DFT results

InGaZnO4 (amorphous), O atom (bonded to 2 Ga and 1 Zn; 2.68 Å from the defect) at an O vacancy (charge +2; the missing O was bonded to 2 Ga and 1 Zn; nearest metals Ga at 1.6 Å, Zn at 1.9 Å, Zn at 2.5 Å, Ga at 2.8 Å and Zn at 3.1 Å) by HSE06 on r²SCAN geometries (remark: such values missed their lab check; a learned potential made the glass; includes a lasting rearrangement of the glass) → ¹⁷O quadrupolar coupling constant C_Q 4.87 MHz